Computed values

| Crystal | Space group | System | Functional | Remark | Result |
|---|---|---|---|---|---|
| Ag2Li2SrP2 | #166 | - | DFT-PBEsol | doubtful: the gap is so narrow that the bands may be inverted | effective mass of electrons 0.33 m_e |
| PtPd2 | #63 | uniaxially strained by -4.5% along [001] | DFT-PBEsol | - | lowest zone-center optical phonon frequency (negative if imaginary) 91.94 cm⁻¹ |
| Heusler HfPd2Sn | Fm-3m | - | PBEsol+D3(BJ)-ATM | - | atomic volume 16.9 Å3/atom |
| AuZn2Al | #119 | - | r2SCAN+SOC | - | enthalpy of formation -0.12 eV per atom |
| Pd4Al3 | #71 | - | EAM (force field) | doubtful: it relaxed to a cell whose proportions differ from the given one's by over 8% | atomic volume 15.5 Å3/atom |
| BaBe2N2 | #140 | - | DFT-r2SCAN | - | single-crystal elastic constant C33 147.4 GPa; single-crystal elastic constant C44 40.98 GPa; Poisson's ratio from the Hill-averaged bulk and shear moduli 0.246; longitudinal acoustic velocity (polycrystalline average) 6.499 km s⁻¹; S-wave velocity of the polycrystalline material 3.772 km s⁻¹; θ_D^el 524.1 K |
| CrB4 | #71 | +1.6% biaxial strain in (001), no Poisson relaxation | DFT-r2SCAN | - | lowest zone-center optical phonon frequency (negative if imaginary) 344.1 cm⁻¹ |
| Ba2Cu2HfSeS4 | #12 | - | DFT-r2SCAN | doubtful: the gap is so narrow that the bands may be inverted | effective mass of electrons 0.45 m_e |